Computed values

At the hybrid DFT (HSE06) level, AgPb$_2$Au$_3$S$_4$ in No. 2 shows a calculated bandgap of 1.71 eV. According to r2SCANh, CsCoCl$_4$ in No. 88 has a r²SCANh bandgap E$_g$ of 1.86 eV and an E$_g$,dir − E$_g$ (r2SCANh) of 0.03 eV.